Calculated properties

* Fe2CoPt2Mn2Ni (space group #12): RPBE (remark: doubtful: it includes the strain energy of another functional's geometry) energy of mixing from Fe2CoPt2Ni3 and Fe2CoPt2Mn3 in the C2/m structure -15.41 meV/atom